[PBE+U] CoLa3O8Pb in Cmcm, orthorhombic: net moment = 0.0 μB/atom